Calculated properties

W2Rh3Zn (space group P4/mmm, tetragonal) by DFT-HSE06 (remark: doubtful: it includes the strain energy of another functional's geometry) -> formation energy -0.35 eV per atom
Ba2CuAu (space group R3m) by DFT-r2SCAN -> formation energy -0.40 eV per atom
CaHfN2 (space group I41/amd, tetragonal) by PET-OMat-S (machine-learned potential) -> formation energy -1.55 eV per atom
PbGe2Si5 (space group Cm, monoclinic) by r²SCAN+SOC -> formation energy 0.14 eV per atom
Sr4AsSe2I (space group P2/m, monoclinic) by DFT-PBEsol -> formation energy -1.75 eV per atom
Hg4CdS3Se2 (space group I4mm, tetragonal) by DFT-HSE06 -> formation energy -0.15 eV per atom
Ba4FeCuO6 (space group C2/m) by r²SCAN+rVV10 -> formation energy -2.41 eV per atom
RbCs2As (space group Fm-3m) by vdW-DF3-opt1 -> formation energy -0.33 eV per atom
LaGaF6 (space group R-3, rhombohedral) by AM05 -> formation energy -3.49 eV per atom
Ti2WCu (space group Fm-3m) by DFT-r2SCAN -> formation energy -0.02 eV per atom
Sc2ZnSnN4 (space group Pm, monoclinic) by RPA@r²SCAN (remark: doubtful: it includes the strain energy of another functional's geometry) -> formation energy -0.88 eV per atom
LiIn2BiS2 (space group I-4m2, tetragonal) by PET-OMat-S (machine-learned potential) -> formation energy -0.53 eV per atom
ordered Mg0.25Hg0.75S (space group C2/m, monoclinic) by DFT (LDA) (remark: doubtful: it includes the strain energy of another functional's geometry) -> formation energy -0.49 eV per atom
Ca2RuNiGe2 (space group P-4m2, tetragonal) by DFT-HSE06 -> formation energy -0.56 eV per atom
YInSc2Ga2N6 (space group Cm, monoclinic) by DFT-r2SCAN -> formation energy -1.05 eV per atom
Sc2AsTe (space group P63/mmc, hexagonal) by DFT-r2SCAN -> formation energy -1.57 eV per atom
Sr2ScNbO6 (space group Fm-3m, cubic) by N12 -> formation energy -3.06 eV per atom
ordered ZnSe0.8Te0.2 (space group Imm2, orthorhombic) by PET-OMAD-S+D3(BJ) (machine-learned potential) -> formation energy -0.53 eV per atom
PbMg2CdZn2Se6 (space group Cm) by PET-OMat-S (machine-learned potential) -> formation energy -0.79 eV per atom
Cs3SO4F (space group P-43m, cubic) by vdW-DF2 -> formation energy -2.23 eV per atom
Mo3S3Se2Te (space group Cm, monoclinic) by r²SCAN+D3(BJ) -> formation energy -0.82 eV per atom
V3Mo3Ge2 (space group R32, rhombohedral) by DFT (LDA) -> formation energy -0.39 eV per atom
LaNiSb (space group F-43m, cubic) by DFT-r2SCAN -> formation energy -0.95 eV per atom
cotunnite-type calcium hydride by PET-OMAD-S (machine-learned potential) -> formation energy -0.62 eV per atom [observed: formation enthalpy -188.7 kJ/mol (orthorhombic, 298 K)]